First-principles data

rhombohedral LaNi2Ge (R-3m, rhombohedral) by r²SCAN → Ge 4s electron count per atom (filled states) 1.4, centroid of the occupied Ge 4s PDOS (EF = 0) -9.53 eV, Ge 4p electron count per atom (filled states) 3.2, centroid of the occupied Ge 4p PDOS (EF = 0) -3.47 eV